{"formula": "molecular O2 at an interstitial site in a-InGaZnO4 generated with a cooling rate of 3 K/ps", "case": "charge -1, as a superoxide ion, with O bonded to In at 2.25 Å, In at 2.38 Å, and O bonded to Zn at 2.48 Å, In at 2.50 Å", "xc": "r2SCAN", "remark": "a learned potential made the glass", "O–O bond length [Å]": 1.316, "harmonic wavenumber of the highest localised defect vibration (host immobilised) [1/cm]": 1176, "mean Bader charge on those oxygen atoms [e]": -0.39}